Simulation summary

Al1 Mo2 O8 Tl1 [P-3m1], n-type conduction | HSE06+SOC | thermoelectric power at 900 K and a carrier density of 1e+18 cm⁻³ -844 μV K⁻¹ | thermoelectric power at 900 K and a carrier density of 1e+19 cm⁻³ -646 μV K⁻¹ | thermoelectric power at 900 K and a carrier density of 1e+20 cm⁻³ -447 μV K⁻¹ | thermoelectric power at 900 K and a carrier density of 1e+21 cm⁻³ -247 μV K⁻¹
tetragonal La2CoO4 [I4/mmm] | r²SCAN+U and HSE06 | static εr 53.0
Pd2 Si2 Y1 [I4/mmm] | r2SCAN meta-GGA | phonon free energy at 50 K 36 meV per atom | phonon free energy at 100 K 33 meV per atom | phonon free energy at 200 K 16 meV per atom | phonon free energy at 298 K -11 meV per atom | phonon free energy at 600 K -136 meV per atom | phonon free energy at 1000 K -360 meV per atom
Au1 O6 Sm3 [P-1], hole carriers | HSE06 hybrid DFT | thermoelectric power at 900 K and a carrier density of 1e+18 cm⁻³ 811 μV K⁻¹ | thermoelectric power at 900 K and a carrier density of 1e+19 cm⁻³ 613 μV K⁻¹ | thermoelectric power at 900 K and a carrier density of 1e+20 cm⁻³ 415 μV K⁻¹ | thermoelectric power at 900 K and a carrier density of 1e+21 cm⁻³ 224 μV K⁻¹